Simulation summary

Task: estimate the optB86b-vdW result for hcp yttrium.
Answer: single-crystal elastic constant C66 25.9 GPa
In experiments on it, the C66 is 24.7 GPa (hcp, 300 K).